DFT results

formula & space group & system & method & Bader charge on La at the saddle point [e] & local magnetic moment on La in the transition state [μ_B] & defect relaxation volume in the saddle-point configuration [Å³] & minimum La-Zr distance at the transition state [Å] & minimum La-Si distance at the transition state [Å] \\
\hline
orthorhombic ZrSi2 & Cmcm & lanthanum diffusing by the vacancy mechanism, on Si's site, paired with a vacancy of Si, axes c < a < b & r2SCAN & 1.02 & 0 & 15.8 & 2.87 & 2.88 \\